Simulation summary

When a Cl atom (bonded to Ta, and to Hf of the surface; Cl-Ta 2.41 Å, Cl-surface Hf 2.79 Å) of intact adsorbed TaCl5 on clean monoclinic HfO2(001) slab (coverage 0.95 per nm²) is calculated with PBEsol ΔSCF on r2SCAN+rVV10 geometries (remark: not checked against measurements; the surface is metastable, as it has a lower form; at best metastable, as a reacted form is lower), the ΔBE Cl 2p3/2 vs. gaseous TaCl5 reference averaged over 5 Cl atoms bonded to Ta is -0.78 eV.

We ran DFT-HSE06 on the point defect Ta_i in theta-alumina (in the lowest form on its migration path) (remark: a rival form or path lies close; not checked against measurements) and found that its defect relaxation volume in charge state +2 at EF = E_VBM is 23.0 Å^3 and its relaxation volume of the defect with charge +2, electron chemical potential at the CBM is 37.6 Å^3.